DFT results

Zr2NbCo2 (Immm); HISS; θ_D from the mean sound velocity: 314.6 K
Lu2Pt2O7 (Fd-3m), (111)-plane biaxial strain: -3.6%, cell clamped out of plane; DFT-HSE06; strong-absorption onset (α = 10 μm⁻¹): 4.681 eV; reflectance R at λ = 589 nm: 17.38 %; RI at 589 nm: 2.430; absorption index k at 589 nm: 0.000; RI at 193 nm: 2.274; absorption index k at 193 nm: 1.454
In2WBr6 (Fm-3m); MACE-MPA-0 (machine-learned potential) (remark: without LO-TO splitting); maximum zone-center phonon frequency (no LO-TO splitting): 198 1/cm
MgZnBi4Se8 (R3m); SOGGA (remark: doubtful: it includes the strain energy of another functional's geometry); ΔE_f: -0.39 eV atom⁻¹